ZrTiGe2Si2 (C2/m) by HSE06 (remark: doubtful: it includes the strain energy of another functional's geometry) -> formation enthalpy -0.29 eV per atom
Ag2CdTiTe4 (I-42m) by PBEsol -> formation enthalpy -0.24 eV per atom
monoclinic Sr2Mg2Pt2Si3Ge (C2) by WC -> formation enthalpy -0.71 eV per atom
CaAuAgSiGe (C2221) by HSE06 -> formation enthalpy -0.37 eV per atom
YAuAgIn (F-43m) by HSE06 -> formation enthalpy -0.62 eV per atom
TaHf3C4 (Pm-3m) by MACE-MPA-0 (machine-learned potential) -> formation enthalpy -0.95 eV per atom
tetragonal LaTaNbPt2 (I-4m2) by SCAN (remark: doubtful: it includes the strain energy of another functional's geometry) -> formation enthalpy -0.69 eV per atom
WTaMo4 (Cmmm) by r2SCAN-L -> formation enthalpy -0.09 eV per atom
Ba2LaBiO6 (Fm-3m) by PBEsol+D3(BJ) (remark: doubtful: it includes the strain energy of another functional's geometry) -> formation enthalpy -2.48 eV per atom
orthorhombic MoCo5 (Cmmm) by PBEsol -> formation enthalpy 0.03 eV per atom
tetragonal ZrAl2Si (I-4m2) by r2SCAN -> formation enthalpy -0.47 eV per atom
rhombohedral Zr2N (R-3m) by RPA@r2SCAN -> formation enthalpy -1.24 eV per atom
tetragonal Ba6InGaO10 (I-42m) by rev-vdW-DF2 (remark: doubtful: it includes the strain energy of another functional's geometry) -> formation enthalpy -2.42 eV per atom
TaMn2S6 (C2/m) by rVV10 -> formation enthalpy -0.86 eV per atom
trigonal BaLu2Se3 (P-3m1) by r2SCAN -> formation enthalpy -1.97 eV per atom
tetragonal W2V3MoCr2 (I4mm) by r2SCAN -> formation enthalpy 0.00 eV per atom
rhombohedral SrMgTl2Cl6 (R-3) by HSE06 -> formation enthalpy -1.83 eV per atom
cubic Mg3HgO4 (P-43m) by MS2 (remark: doubtful: it includes the strain energy of another functional's geometry) -> formation enthalpy -2.02 eV per atom
rhombohedral Ti3Mo3Au2 (R32) by r2SCAN+rVV10 -> formation enthalpy -0.20 eV per atom
tetragonal Ta2W5 (I4/mmm) by rev-vdW-DF2 (remark: doubtful: it includes the strain energy of another functional's geometry) -> formation enthalpy -0.06 eV per atom
rhombohedral KSbTe2 (R3m) by OFR2 -> formation enthalpy -0.55 eV per atom
InAlBP3 (Pmn21) by r2SCAN+D3(BJ)-ATM -> formation enthalpy -0.31 eV per atom
monoclinic HgZn3Te2S2 (Cm) by rMS-RPBEl -> formation enthalpy -0.38 eV per atom
rhombohedral NaPrSe2 (R-3m) by r2SCAN -> formation enthalpy -1.98 eV per atom